First-principles data

Calculations on VWS3Se (P3m1) with PBEsol (remark: doubtful: it includes the strain energy of another functional's geometry) yield a ΔHf of -0.88 eV atom⁻¹.
With PBEsol, we obtain for ZnS (P42/mnm) a ΔHf of -0.76 eV atom⁻¹. Experiment gives ZnS (zincblende, F-43m) a formation enthalpy of -206 kJ/mol (298.15 K).
Calculations on Sn2VSe4Te2 (P3m1) with LAK (remark: doubtful: it includes the strain energy of another functional's geometry) yield a ΔHf of -0.07 eV atom⁻¹.
Calculations on Zr2V2C3N (R-3m) with vdW-DF2 yield a ΔHf of -0.85 eV atom⁻¹.
Calculations on Ta2NbMo5 (I4/mmm) with optB88-vdW yield a ΔHf of -0.15 eV atom⁻¹.
With SOGGA11, we obtain for LiSr2AgP2 (P-6m2) a ΔHf of -0.99 eV atom⁻¹.
With r²SCAN, we obtain for TiNbCo5Ni (Pmm2) (remark: doubtful) a ΔHf of -0.16 eV atom⁻¹.
Calculations on CsHg2TlTe4 (I222) with r²SCAN yield a ΔHf of -0.44 eV atom⁻¹.
Calculations on Ga3Al2As2Sb3 (I-4m2) with r²SCAN yield a ΔHf of -0.32 eV atom⁻¹.
With r²SCAN+SOC, we obtain for HfVAg (P4/nmm) a ΔHf of 0.00 eV atom⁻¹.
With BEEF-vdW, we obtain for Fe5Ga4Si (P4/mmm) (remark: doubtful: it includes the strain energy of another functional's geometry) a ΔHf of -0.10 eV atom⁻¹.
Calculations on PbZrF6 (Cmme) with SevenNet-0+D3(BJ) (machine-learned potential) yield a ΔHf of -3.20 eV atom⁻¹.